Pb8S2Se3Te3 in Pmm2 (+2% uniaxial strain along [001]) was studied in PBE, where its lattice parameter a equals 4.439 Å, its b-axis lattice constant equals 8.877 Å, its lattice parameter c equals 13.18 Å, its volumetric mass density equals 7.487 g cm⁻³, its average nearest-neighbor distance ⟨dNN⟩ equals 2.966 Å and its minimum distance from Te to its nearest neighbors equals 3.092 Å. GeO6Si2 in C222, No. 21 (at p = 12 GPa) was studied in PBE+D3(BJ), where its volume per atom equals 13 Å³ per atom. C3NbTaV in C2/m, No. 12 (ordered C2/m structure with 67% unlike-atom pairs) was studied in r2SCAN+rVV10, where its DOS near EF (about ±0.4 eV) equals 0.378 states/eV per atom. Within r2SCAN+rVV10, ordered GaP0.25As0.75 in Amm2, No. 38 (-1.5% biaxial strain parallel to (001)) is found to have a volume per atom of 21 Å³ per atom. Within r2SCAN, InGa4P3Sb2 in Cm (remark: doubtful: it includes the strain energy of another functional's geometry) is found to have a formation enthalpy of -0.3 eV atom⁻¹. A sheet of InS was studied in PBE, where its IP equals 6.3 eV. Within PET-OMat-S (machine-learned potential), PtSiV6 in Pm-3, No. 200 (under biaxial strain of -2.25% in the (001) plane, other dimensions fixed) (remark: without LO-TO splitting) is found to have a highest optical phonon frequency at Γ of 359 cm-1. ordered Ge0.5Si0.5O2 in C2, No. 5 was studied in PBE, where its conduction-band effective mass equals 0.60 mₑ. ordered Ga0.5Al0.5P in P-4m2, No. 115 was studied in PBEsol, where its arithmetic mean of the Voigt and Reuss shear moduli equals 49.24 GPa, its Young's modulus (Voigt–Reuss–Hill average) equals 124.0 GPa, its elastic constant C11 equals 161.0 GPa, its elastic constant C12 equals 33.41 GPa and its elastic constant C13 equals 63.15 GPa. Mg2CdZnO4 in Pm (+1.6% biaxial strain in the (001) plane) was studied in HSE06@PBE, where its calculated band gap equals 2.7 eV. Within EAM (force field), CoFe6 in C2/m, No. 12 (+1.6% biaxial strain parallel to (001)) is found to have a volume per atom of 12 Å³ per atom. Fe3Mn3N2Zr2 in P-4m2, No. 115 was studied in PBE, where its volume per atom equals 11 Å³ per atom. Sn2SSe in R-3m was studied in vdW-DF-cx, where its elastic constant C44 equals 49.45 GPa, its isotropic Poisson ratio (VRH) equals 0.259, its isotropic aggregate VP equals 4.159 km/s, its transverse sound velocity vt of the polycrystalline aggregate equals 2.373 km/s and its Debye temperature from elastic constants equals 264.7 K. MoN8Nb7 in Pmmm, No. 47 was studied in PBEsol, where its lattice parameter a equals 3.094 Å, its b-axis lattice constant equals 6.162 Å, its lattice parameter c equals 8.741 Å, its volumetric mass density equals 8.553 g cm⁻³ and its average nearest-neighbor distance ⟨dNN⟩ equals 2.176 Å. Within vdW-DF-cx, Al3Ni2 in P4/mmm is found to have a formation enthalpy of -0.5 eV atom⁻¹. In the lab, Al3Ni2 (hexagonal, P-3m1) shows a formation enthalpy of -282.4 kJ/mol (298 K). AuCuSn2 in P-31m, No. 162 was studied in PBEsol, where its formation enthalpy equals -0.1 eV atom⁻¹. Mn2Co2N in P4/mmm (+2% biaxial strain in the (110) plane) was studied in WC, where its net magnetization equals 1.3 Bohr magnetons per atom. Within revTPSS, Mn3Sn2Ti3 in P-6m2, No. 187 (remark: doubtful: it includes the strain energy of another functional's geometry) is found to have a formation enthalpy of -0.1 eV atom⁻¹. Pb6SeTe5 in P-3m1, No. 164 (under uniaxial strain of -1% in the [11-20] direction) was studied in r2SCAN, where its E_strained − E_unstrained equals 0.538 meV atom⁻¹ and its σ_uniaxial (tensile > 0) equals -0.503 GPa. TiW3 in Ama2 was studied in optB88-vdW, where its DOS near EF (about ±0.2 eV) equals 0.912 states/eV per atom. Within PBE, CMoNTa in R3m, No. 160 (remark: doubtful: it includes the strain energy of another functional's geometry) is found to have a formation enthalpy of -0.6 eV atom⁻¹. Within r2SCAN, CGe in P3m1, No. 156 (-4.5% biaxial strain parallel to (0001)) is found to have a hole effective mass (harmonic mean over directions) of 0.468 mₑ, an E_strained − E_unstrained of 85.56 meV atom⁻¹ and an avg. in-plane stress (+ = tension) of -27.93 GPa. Within LAK, AuPb2Sn2 in Ccc2, No. 37 (remark: doubtful: it includes the strain energy of another functional's geometry) is found to have a formation enthalpy of 0.1 eV atom⁻¹. NiW in P4/mmm, No. 123 (+0.8% biaxial strain parallel to (001)) was studied in PBEsol, where its DOS near EF (about ±0.2 eV) equals 0.871 states/eV per atom, its average electron speed at the Fermi level equals 4.239 10⁵ m/s, its E_strained − E_unstrained equals 2.026 meV atom⁻¹ and its avg. in-plane stress (+ = tension) equals 3.336 GPa.